| Crystal | Space group | System | Method | Remark | Defect formation energy [eV] |
|---|---|---|---|---|---|
| La2ZnCrO6 | R-3 | Vac_La× defect, 40-atom cell, from the pure elements | DFT-PBEsol | - | 8.15 |
| Cs2TiP2 | Ibam | neutral H interstitial, 30-atom cell, from the pure elements | DFT-PBEsol | - | 0.35 |
| Ta2MoAlN2 | P4/nmm | Vac_Al× defect, 48-atom cell, from the pure elements | PET-OMat-S (machine-learned potential) | - | -0.21 |
| NiAgS4 | P2/c | neutral S-on-Ni antisite, 24-atom cell, from the pure elements | r2SCAN+rVV10 | - | 1.79 |
| Mo2Al | P-3m1 | Vac_Mo× defect, 27-atom cell, Al-rich | DFT-r2SCAN | - | 2.02 |
| Sr2Au4Zn3Ga | P-4m2 | Vac_Zn× defect (4-fold site), 30-atom cell, from the pure elements | DFT-PBEsol | - | 0.84 |
| ordered Cu3In0.5Ga0.5 | P-6m2 | Vac_Cu× defect (site 1 of 2), 24-atom cell, from the pure elements | r2SCAN+D4 | - | 0.77 |
| Cs2SnBr4I2 | I4/mmm | neutral Sn vacancy, 36-atom cell, from the pure elements | rev-vdW-DF2 | doubtful: it includes the strain energy of another functional's geometry | 3.41 |
| AlB4N4As | I-4m2 | neutral Al-on-As antisite, 50-atom cell, from the pure elements | DFT-r2SCAN | - | 0.70 |
| Mo2Ru3Si3Ge2 | P2/m | neutral Ge-on-Si antisite (next to 2 Ge, 4 Mo, 4 Ru and 4 Si), 30-atom cell, from the pure elements | DFT (LDA) | doubtful: it includes the strain energy of another functional's geometry | 0.64 |
| HfZn8 | I4/mmm | neutral C interstitial, 27-atom cell, Hf-rich | DFT-HSE06 | doubtful: it includes the strain energy of another functional's geometry | 1.50 |
| MnFe4Co2Ni | I4/mmm | Mn_Ni× defect, 32-atom cell, from the pure elements | BEEF-vdW | doubtful: it includes the strain energy of another functional's geometry | 0.38 |
| Cd5ZnS2Se4 | Cm | Vac_Cd× defect (site 3 of 5), 36-atom cell, from the pure elements | DFT-HSE06 | doubtful: it includes the strain energy of another functional's geometry | 4.73 |
| CaPt7Bi2P2 | I4/mmm | neutral Ca-on-Bi antisite, 24-atom cell, from the pure elements | r2SCAN+SOC | doubtful: it includes the strain energy of another functional's geometry | -2.00 |
| SrPt2Cd4 | P42/mnm | Vac_Sr× defect, 28-atom cell, from the pure elements | DFT-HSE06 | doubtful: it includes the strain energy of another functional's geometry | 3.55 |
| B4PAs2Sb | R3m | Vac_As× defect (site 1 of 2), 32-atom cell, from the pure elements | r2SCAN+D4 | doubtful: the cell, or its vacuum, may be too small for this result | 4.42 |